At the r2SCAN+rVV10 level, the SMoSe/SeMoS bilayer of Janus MoSSe in the AbA BcB configuration (at -2% biaxial strain, sites lettered from the bottom, anions in capitals) (remark: not checked against measurements) shows an interlayer spacing between the facing atomic planes of 3.346 Å, an electrostatic potential step (vacuum above minus below) of -28.8 mV, an interlayer shear mode of rigid layers of 16.6 cm-1, an interlayer breathing mode of rigid layers of 30.6 cm-1, a splitting of the top two valence bands at K of 34 meV and a mean electrostatic potential at the upper layer's atoms minus the lower's of -26.8 mV.
At the optB86b-vdW level, a bilayer of H-WSTe (Te-W-S from the bottom) on H-WSTe (S-W-Te from the bottom) in AbA BcB stacking (sites lettered from the bottom, anions in capitals) (remark: not checked against measurements; sensitive to the choice of valence shells) shows an interlayer spacing between the facing atomic planes of 3.612 Å.
At the r2SCAN+rVV10 level, a bilayer of WSSe (S-W-Se from the bottom) on WSSe (Se-W-S from the bottom) in AbA BcB stacking (at +4% biaxial strain, sites lettered from the bottom, anions in capitals) (remark: not checked against measurements) shows an interlayer spacing between the facing atomic planes of 3.041 Å, an electrostatic potential step (vacuum above minus below) of -74.4 mV, an interlayer shear mode of rigid layers of 16.3 cm-1, an interlayer breathing mode of rigid layers of 28.0 cm-1, a splitting of the top two valence bands at K of 79 meV and a mean electrostatic potential at the upper layer's atoms minus the lower's of -74.3 mV.
According to rev-vdW-DF2, two-layer GaSe in parallel orientation (lower layer AbbA, upper layer BccB) (at +4% biaxial strain, sites lettered from the bottom, anions in capitals) (remark: not checked against measurements; sensitive to the choice of valence shells) has an interlayer spacing between the facing atomic planes of 3.123 Å.